With LDA, we obtain for In4Ga2P3As3 (space group Cm) (+3% biaxial strain in the (001) plane) an a-axis length of 18.42 Å, a cell length b of 4.211 Å, a lattice parameter c of 8.053 Å, a mass per unit volume of 5.015 g/cm³, a ⟨d_NN⟩ of 2.492 Å and a shortest As nearest-neighbour distance of 2.467 Å. Calculations on Pb2ZrTiO6 (space group R3m) (-1.6% biaxial strain in the (0001) plane) with PBEsol yield a directional harmonic mean hole mass ⟨1/m_h*⟩⁻¹ of 0.599 m_e, an E_strain of 6.620 meV atom⁻¹ and a mean in-plane stress (negative in compression) of -4.774 GPa. Calculations on zirconium monosilicide (space group Cmmm) (input structure: Cmmm, No. 65) with rSCAN yield a density of states within about 0.4 eV of the Fermi energy of 0.463 states/eV per atom. Calculations on GeSi4C5 (space group Cm) (at 4 GPa) with PBE+D3(BJ) yield a directional harmonic mean hole mass ⟨1/m_h*⟩⁻¹ of 0.475 m_e.